First-principles data

Task: estimate the PBEsol on r2SCAN+rVV10 geometries result for a free-standing Hf₀.₅Zr₀.₅O₂ slab (parent phase: polar orthorhombic Pca21, orientation: (011), cation layers: 8) (1 OH⁻ attached to the positive polar surface and 1 H⁺ to the negative one per 75 Å², 1×2 in-plane supercell, polar c axis, Hf planes alternating with Zr planes) (remark: not checked against measurements; sensitive to the arrangement of H).
Answer: vacuum level (VL) offset of the +P face with respect to the −P face -0.60 eV

Q: What does r2SCAN on r2SCAN+rVV10 geometries give for a free-standing (001) film of 6 cation layers cut from polar orthorhombic (Pca21) HfO2 (polar axis c, with 1 × (NH2⁻ added on the positive face and H⁺ added on the negative face) per 26 Å² cell) (remark: not checked against measurements; sensitive to the arrangement of H)?
A: The vacuum level (VL) offset of the +P face with respect to the −P face is -1.30 eV.

Task: estimate the LDA on r2SCAN+rVV10 geometries result for a free-standing ZrO₂ slab (parent phase: polar orthorhombic Pca21, orientation: (111), cation layers: 8) (polarization along c, 1 OH⁻ adsorbed on the positive surface and 1 H⁺ on the negative surface per 46 Å² cell) (remark: not checked against measurements; sensitive to the arrangement of H).
Answer: vacuum level (VL) offset of the +P face with respect to the −P face 0.49 eV